* MgMn2NbO6 (P1): HSE12 bulk modulus 159 GPa
* tetragonal CaCoNiGa2 intermetallic (P4_2/mmc): PBEsol bulk modulus 93 GPa
* monoclinic MoSn3S5Se3 (Cm): SevenNet-0 (machine-learned potential) bulk modulus 27 GPa
* trigonal CaYLi2Pb2 intermetallic (P-3m1): PET-OMat-S (machine-learned potential) bulk modulus 36 GPa